r2SCAN+rVV10 predicts that the (100) surface of CaFeO3 (Pnma) (5.3 Å film) has a surface energy per unit area of 1.14 J/m^2.
r²SCAN gives PtCo$_{2}$Ti (P4$_{2}$/mmc, #131) (remark: doubtful) a density of states N(E) averaged over approximately E$_{F}$ ± 0.4 eV of 0.534 states/eV per atom, a degree of spin polarisation around E$_{F}$ of -80.14 % and a maximum site-projected spin moment of 1.341 μB.
HSE06 gives the $\mathrm{Sb_{Te}}$ defect (site 1 of 5) in ZnCd$_{5}$SeTe$_{5}$ (Cm, #8) (1 of 15 replaced) (remark: doubtful: it includes the strain energy of another functional's geometry) a substitution energy E$_{sub}$ of 2.06 eV.
rev-vdW-DF2 predicts that HfZrAl (P63/mmc) has a density of states N(E) averaged over approximately E$_{F}$ ± 0.4 eV of 0.905 states/eV per atom, a Voigt–Reuss–Hill shear modulus of 56.55 GPa, an isotropic Young's modulus in the Voigt–Reuss–Hill (VRH) scheme of 144.7 GPa, an elastic modulus C$_{11}$ of 188.2 GPa, an elastic modulus C$_{12}$ of 91.60 GPa and an elastic modulus C$_{13}$ of 57.96 GPa.
PET-OMat-S (machine-learned potential) predicts that Si$_{4}$C$_{3}$Sn (Cm, #8) has an average volume per atom of 14.0 Å³/atom.
r2SCAN+D4 predicts that the (10$\bar{1}$0) facet of AlCu$_{5}$ (P$\bar{6}$2m, #189) (15.3-Å-thick slab) has a surface energy per unit area of 2.16 J/m^2.
PBEsol gives Zr2Ta3Ge4 (P21/c) a density of states N(E) averaged over approximately E$_{F}$ ± 0.4 eV of 0.371 states/eV per atom.
PBEsol predicts that the (11-20) surface of ZrTa2SiC4 (P3m1) (8.4 Å film) has a density of states N(E) averaged over approximately E$_{F}$ ± 0.2 eV of 0.312 states/eV per atom.
r2SCAN+rVV10 gives the $\mathrm{V_{Te}}^{0}$ defect (site 1 of 4) in Mo$_{3}$TiTe$_{8}$ (P$\bar{6}$m2, #187) (36-atom supercell) a density of states N(E) averaged over approximately E$_{F}$ ± 0.4 eV of 0.332 states/eV per atom.
LDA predicts that In$_{3}$AlScYTe$_{6}$ (C2, #5) has a formation energy per atom of -0.72 eV atom⁻¹.
HSE06 gives the (110) facet of Zn$_{2}$AuLa$_{3}$ (P4/mmm, #123) (10.5-Å-thick slab) a density of states N(E) averaged over approximately E$_{F}$ ± 0.2 eV of 0.660 states/eV per atom.
r²SCAN predicts that Re substituting for Ga in wurtzite GaP (P63mc) (25% Re) has a unit cell dimension a of 3.807 Å, a lattice constant c of 6.345 Å, an average distance from the dopant site to its 4 nearest neighbors of 2.311 Å and a lattice volume change on a per-atom basis of -1.584 %.
r²SCAN gives a neutral Cu vacancy in Rh2Cu (P-3m1) (27-atom cell) a density of states N(E) averaged over approximately E$_{F}$ ± 0.4 eV of 1.209 states/eV per atom.
r2SCAN+D4 predicts that the $\mathrm{Hg_{I}}^{0}$ defect in a sheet of GaHgTeI (36-atom supercell) (remark: doubtful) has a vacuum work function of 3.82 eV.
MACE-MPA-0 (machine-learned potential) predicts that the (100) facet of Pt$_{2}$Co (I4/mmm, #139) (5.4-Å-thick slab) has a surface energy per unit area of 1.98 J/m^2.
PBEsol+D3 predicts that the $\mathrm{Pb_{In}}$ defect (next to 1 As and 3 P) in Ga$_{4}$In$_{2}$PAs$_{5}$ (P3m1, #156) (1 of 8 replaced) (remark: doubtful: the moment doesn't fit the electron count, so bands are partly filled on this k-mesh) has a net magnetic moment of the simulation cell (spin only) of 0.511 μB and a maximum site-projected spin moment of 0.091 μB.